First-principles data

When the SF₆/Si₀.₅Ge₀.₅(100) adsorption system, clean p(2×2) substrate with buckled dimers (adsorbed without dissociation, 0.82/nm²) is calculated with HSE06-D3//r2SCAN+rVV10 (remark: the same calculation in r2SCAN+rVV10 missed its lab check; one random arrangement of the alloy; at best metastable, as a reacted form is lower in r2SCAN+rVV10), the adsorption energy (negative if bound) is -0.28 eV.

We ran PBEsol on r2SCAN geometries on Co migration by the vacancy mechanism in NbSi2 [P6222] (on Si's site, paired with a vacancy of Si) (remark: not checked against measurements) and found that its solute-vacancy binding energy (positive if they attract) is 0.22 eV.

When an antiparallel-stacked AlSe bilayer (GaSe structure) in AbbA/CbbC stacking (stacking sequence read from the bottom up, capital letters denote anions) is calculated with rev-vdW-DF2 (remark: not checked against measurements), the interlayer shear mode of rigid layers is 15.1 cm-1 and the interlayer breathing mode of rigid layers is 29.0 cm-1.

When H-decorated In_Si near the interface of SiO₂ on Si(001), interface model 3 (Si side of interface 1, d = 3.4 Å) is calculated with r²SCAN (remark: one site in one model; not checked against measurements), the binding energy (positive if bound) relative to interstitial H 8.3 Å into the Si (Fermi level at the VBM of Si) is 1.18 eV, the binding energy (positive if bound) relative to interstitial H 8.3 Å into the Si (Fermi level at mid-gap of Si) is 1.18 eV and the binding energy (positive if bound) relative to interstitial H 8.3 Å into the Si (Fermi level at the CBM of Si) is 0.74 eV.

When one HCl molecule in amorphous SiO₂ structure of typical density obtained via bond-switching moves (most stable site in a single supercell, center 3.1 Å from the nearest unperturbed host atom, shortest guest–host distance d(H–O) = 1.89 Å) is calculated with rev-vdW-DF2 on r2SCAN+rVV10 geometries (remark: not checked against measurements; the glass is a bond-switching model), the solution energy (from the free gas, negative if bound) is -0.36 eV.

When an ordinary Si-N bond near the interface of Si₄O₅N₂ with Si(001) (0.9 Å into the Si from interface 1, total charge 0, reaction: Si-N + H2O → Si-OH + H-N) is calculated with r2SCAN + harmonic transition-state theory (remark: one path at one site in one model; an end point may not be fully relaxed; only H's modes are counted, with one too many at the saddle; no tunnelling; not checked against measurements), the kinetic isotope effect on the forward rate, hydrogen over deuterium (at 125 °C) is 1.1, the kinetic isotope effect on the forward rate, hydrogen over deuterium (at 400 °C) is 1.1, the kinetic isotope effect on the reverse rate, hydrogen over deuterium (at 125 °C) is 1.0 and the kinetic isotope effect on the reverse rate, hydrogen over deuterium (at 400 °C) is 1.0.

We ran RPBE//r2SCAN+rVV10 on the reaction N(surface) + 3 HBr(g) → 3 Br(surface) + NH3(g) on rearranged form of bare β-Si3N4(0001), after replacing 2.7 N per nm² by 3 Br each (1.50 nm² cell) (remark: not checked against measurements; a rebuilt layer, which a real surface needn't reach; its edge-sharing tetrahedra may be unusually reactive) and found that its mean reaction energy (from zero up to this coverage) is -3.55 eV and its mean reaction energy (from 2.0 per nm² up to this coverage) is 3.38 eV.

We ran DD-PBE0 on HSE06 geometries on a F–Hf defect pair (F_O–Hf_Y) in cubic Y₂O₃ (charge -1, spin 1/2, on the Y site with 6 O at a mean 2.28 Å, about C1 symmetry, nucleus: Y with 5 O at 2.22 to 2.36 Å and 1 F at 2.32 Å, with the most spin) and found that its net spin on the atom (in its Voronoi cell) is 0.203 electrons.

We ran rev-vdW-DF2 on an ordered monolayer of the alkyne C12H5F17 (R-C≡CH → RCC* + ½ H2, R = 1H,1H,2H,2H-perfluorodecyl) on clean RuAl(110) surface (molecules packed at 2.66 per nm², 1 to a cell) (remark: not checked against measurements; r2SCAN+rVV10's magnetism here may be an artefact) and found that its reaction energy per molecule (from the uncoated surface and the gas, negative if favourable) is -2.98 eV, its reaction energy per area (from the uncoated surface and the gas, negative if favourable) is -7.9 eV/nm² and its work function of the uncoated surface is 4.94 eV.

When interstitial W next to a vacancy of Si in NiSi2 [Fm-3m] (in a hole beside the vacant site) is calculated with RPBE + defect scattering theory (remark: not checked against measurements; the real crystal may never be dilute in its defects), the residual resistivity in the dilute limit is 27.5 μΩ cm per at.%.

We ran GGA-PBEsol on S diffusion along the coincidence interface of Cu(111) with N-terminated WC-type TaN(0001) (matched at 4:3 surface cells, rotated by 30°, TaN strained by -0.6% and -0.6%) (remark: the same calculation in r2SCAN missed its lab check; an idealized interface) and found that its activation energy including any defect formation (along [-101]) is 1.15 eV, its activation energy including any defect formation (along [1-21]) is 1.15 eV, its activation energy in the easiest direction minus the bulk's is -0.46 eV and its activation energy in the easiest direction minus the bulk's, plus the segregation energy is -0.62 eV.

When the reaction P=O + H2 → P(H)-OH of one molecule with one P=O bond in Si₂₈B₆P₄O₇₅ model of BPSG with three B and two P for every 14 Si (at one 1.46 Å bond picked for a low transition state, with the attacked P bonded to O at 1.46, O at 1.55, O at 1.57 and O at 1.57 Å, and the double bond's O to 1 P) is calculated with rev-vdW-DF2 on r2SCAN+rVV10 geometries (remark: not checked against measurements; the glass is a bond-switching model), the energy of the molecule beside the bond before it reacts (relative to the free gas and the empty glass) is 0.28 eV.

When the gas-phase protolysis WH2Cp2 + CH3SH → WH2(CH3S)Cp + CpH is calculated with ωB97X-D3(BJ), the W-S distance (new bond in the first product) is 2.28 Å, the W-S Mayer bond order (new bond in the first product) is 1.16, the Hirshfeld charge on the W in the first product is 0.19 e, the H-C distance (new bond in the second product) is 1.11 Å and the H-C Mayer bond order (new bond in the second product) is 0.92.

When a surface Ti atom (bonded to 5 N, and to Si of the adsorbate; 0.1 Å below the adsorbate-free surface's top heavy atom) beside intact adsorbed SiCl2 on clean TiN(100) (areal coverage of 0.86 per square nanometer) is calculated with r2SCAN on r2SCAN+rVV10 geometries, the Bader charge of Ti (ground state) is 1.74 e and the Bader charge of Ti (with the core hole, counting its charge) is 1.36 e.

We ran HSE06 on r2SCAN geometries on Ga_i at the 90° Shockley partial in Si [No. 227] (Burgers vector 1/6⟨112⟩, line along ⟨110⟩, glide plane (111), core structure: glide set, with the double-period reconstruction, one defect per 15.4 Å of line) (remark: not checked against measurements) and found that its most stable charge state (at the core, Fermi level at mid-gap) is 1 e and its most stable charge state (in the bulk, Fermi level at mid-gap) is 1 e.

When the O atom (of those within 4 Å) whose 1s level changes most at an O vacancy holding one H (charge +1) in In-Zn-O in the amorphous phase (In:Zn at. ratio 1:1) is calculated with LAK on r2SCAN geometries (remark: such values missed their lab check; a learned potential made the glass; some sites aren't minima in HSE06; some sites include a lasting rearrangement of the glass), the size of the quadrupole coupling C_Q of ¹⁷O (mean over the 3 sites where it's bonded to 1 In and 3 Zn) is 2.51 MHz.

We ran TASK on an O vacancy near the interface of SiO2 on Si0.75Ge0.25(110) strained to Si (2.4 Å into the amorphous SiO2 from interface 1, at a site bonded to 2 Si) (remark: one site in one model; not converged with the cell's size; the same calculation in HSE06 missed its lab check) and found that its effective correlation energy U (charge +1) is -2.73 eV.

When the band of the rock of CH3 bonded to Si (the 3rd highest in wavenumber of 3 such; one mode per cell) at the reacting site after the step O-H* + SiMe3(NMe2) → O-SiMe3* + HNMe2 on GaAs(110) surface with each top-layer Ga capped by one OH and each top-layer As by one H (cell area 1.4 nm²) is calculated with rev-vdW-DF2 (remark: not checked against measurements; the product may have lower forms), the infrared intensity (per cell, field normal to the surface) is 0.1 km/mol.

When the aqueous Ga–N oxidation reaction between Br₂ and the GaCl₂(H₂O)–NH₂ molecular cluster model of GaN (explicit solvation by 3 extra waters, 1 molar etchant, oxidation in more than one elementary step) is calculated with B3LYP-D4/C-PCM (remark: this method missed its lab check; a lower path may exist; rough, as its top isn't a saddle; the metal has fewer neighbors than in many solids, so may react far more easily than its film; the metal may hold too few waters; ωB97M-V's barriers on metals are below measured ones), the Gibbs energy rise at 25 °C (between the two points that set ωB97M-V's barrier) is 87.3 kJ/mol.

When V_N + F near the Si₃N₄/Si(001) interface (at a depth of 0.3 Å in amorphous Si₃N₄ from interface 1) is calculated with HISS (remark: one site in one model; the carrier is trapped on other atoms nearby; the defect moves or rebonds away from this site; includes a wider rearrangement of the stack; not checked against measurements), the passivation reaction energy (negative if exothermic) exchanging atoms with F2 molecules (Fermi level at mid-gap of Si) is -6.31 eV and the passivation reaction energy (negative if exothermic) from HF, releasing 1/2 H2 (Fermi level at mid-gap of Si) is -3.27 eV.

When antimony as a solute on the (100) face of Cu [No. 225] (unreconstructed vicinal (9 1̄ 1) surface, steps along [011], terrace width 11.4 Å, one Sb per 7.6 Å of step length, Sb adatom at a terrace site) is calculated with GGA-PBEsol (remark: converged only to about 0.04 eV), the change in the work function from the clean surface's is 0.04 eV.

We ran r2SCAN ΔSCF on r2SCAN+rVV10 geometries on a surface Co atom (bonded to 9 Co, and to W of the adsorbate; level with the adsorbate-free surface's top heavy atom) beside the adsorbed product of the step WF5* → WF4* + F* (earlier: WF6 dissociates at its bond to F) on pristine cobalt (0001) substrate (areal coverage of 1.19 per square nanometer) (remark: its lab check passed, but had no case like this; the product may have lower forms; about the mean of a spin-split line) and found that its core-level Co 2p3/2 binding-energy shift (relative to the substrate's own line) is 0.41 eV, its initial-state part of the Co 2p3/2 shift (relative to the substrate's own line) is 0.13 eV and its final-state (screening) part of the Co 2p3/2 shift (relative to the substrate's own line) is 0.28 eV.

When B on Ga's site next to interstitial N in wurtzite GaN [P63mc] (charge +3, Cs symmetry, local vibrational mode: the 2nd highest of 13) is calculated with r²SCAN, the isotope shift of the harmonic wavenumber (¹⁰B in place of ¹¹B at the defect's B) is 38.7 cm-1.

When a C atom (in C4H10Al; bonded to 2 H, C and Al; one of 2 alike) of the adsorbed product of the step O-H* + AlEt3 → O-AlEt2* + C2H6 on hydroxylated monoclinic ZrO2(001), with 7.5 bridging OH per nm² (coverage 0.93 per nm²) is calculated with HSE06 ΔSCF on r2SCAN+rVV10 geometries (remark: not checked against measurements; the product may have lower forms), the core-level C 1s binding-energy shift (relative to C bonded to 2 H, C and Al in gaseous AlEt3) is -1.35 eV.

We ran r²SCAN on an O atom (bonded to 2 In and 1 Zn; 3.30 Å from the defect) at an O vacancy (charge +2; the missing O was bonded to 2 In and 2 Zn; nearest metals In at 2.4 Å, In at 2.4 Å, Zn at 2.6 Å, Zn at 3.4 Å and Zn at 3.5 Å) in In-Ga-Zn oxide (amorphous, 2:1:3 metal atomic ratio) (remark: not checked against measurements; a learned potential made the glass; without the cell's charged background, about 0.2 eV higher per unit of positive charge; with the core hole its sign may differ) and found that its initial-state O 1s binding-energy shift (relative to its element's mean in the defect-free film) is -0.39 eV and its initial-state O 1s binding-energy shift (relative to the same atom without the defect) is 0.15 eV.

We ran TASK on interstitial O near the interface of amorphous HfO2 on amorphous InGaZn4O7 (0.3 Å into the amorphous HfO2 from interface 2, bonded to 1 O at charge +2, bonded to 1 Hf + 1 In + 1 Zn at charge -2) (remark: one site in one model; includes a wider rearrangement of the stack; the defect moves or rebonds away from this site; not converged with the cell's size; its depth differs with its charge; the same calculation in HSE06 missed its lab check) and found that its effective correlation energy U (charge +1) is 1.05 eV and its effective correlation energy U (charge 0) is 0.01 eV.

When a-ZrO₂/a-Al₂O₃ interface with a nearby oxygen vacancy (interface 1, depth 1.9 Å into a-Al₂O₃, 3 aluminum neighbors) is calculated with r²SCAN (remark: one site in one model; the glass itself may hold the carrier; includes a wider rearrangement of the stack; not converged with the cell's size; a lower structure may be missing; the same calculation in HSE06 missed its lab check), the transition level above valence band of amorphous ZrO2 (+2/0) is 3.73 eV.

When MoF₅(a) + Si(a) → MoF₄(a) + SiF(a) on Mo₅Si₃(110) (Si-terminated) is calculated with rev-vdW-DF2 (remark: this method puts whole depositions too far uphill), the reaction energy (each species adsorbed separately) is -0.66 eV.

We ran PBEsol on r2SCAN geometries on Zn migration by the vacancy mechanism in Ti2N [P42/mnm] (on Ti's site, paired with a vacancy of Ti, rich limits set by the pure elements or spontaneous vacancies, ignoring other compounds) (remark: the same calculation in r2SCAN missed its lab check; diffusion in real samples may be far faster) and found that its activation energy of diffusion with equilibrium vacancies (Ti-rich) is 6.04 eV and its activation energy of diffusion with equilibrium vacancies (N-rich) is 3.83 eV.

We ran r2SCAN+rVV10 on the ZrSe₂/Al₂Se₃ heterobilayer with polar α-In₂Se₃-type Al₂Se₃ (1×1 stacked on 1×1, lattice mismatch accommodated by straining the polar layer, polarized away from ZrSe₂ with its sixfold-coordinated side in contact) (remark: not checked against measurements) and found that its interlayer binding energy is 16.76 meV/Å², its interlayer spacing between the facing atomic planes is 3.170 Å, its electrostatic potential step (vacuum above minus below) is -1.964 V and its electron transfer from the polar layer to ZrSe2 is 1.26 ×10¹² cm⁻².

We ran r2SCAN with semicore states on a Zn atom (bonded to 5 O at 2.01 to 2.44 Å) in In-Ga-Zn oxide (amorphous, 10:1:1 metal atomic ratio) (quenched sample no. 6, free of defects) (remark: such values missed their lab check; a learned potential made the glass) and found that its quadrupole coupling C_Q of ⁶⁷Zn is -16.2 MHz.

We ran HSE06 on r2SCAN geometries on a Ga atom (bonded to 4 O; to 5 O without the defect; 2.78 Å from the defect) at interstitial H (charge -1; as a hydroxyl; nearest metals Ga at 2.6 Å, In at 2.7 Å, Ga at 2.8 Å, Ga at 2.9 Å and Ga at 3.2 Å) in In-Ga-O in the amorphous phase (In:Ga at. ratio 1:5) (remark: such values missed their lab check; a learned potential made the glass; metals trap two of the electrons, and in HSE06 such forms are almost never as stable as charge +1; includes a lasting rearrangement of the glass) and found that its quadrupole coupling C_Q of ⁷¹Ga is 27.1 MHz.